Simulation summary

## SnGeSe2 (space group P21/m), sheet, 1 layer
rVV10 results
cleavage energy: 0.51 J/m2

## NaOsOCl4 (space group C2/m), sheet, 1 layer
r2SCAN+D3(BJ) results
remark: doubtful
cleavage energy: 0.24 J/m2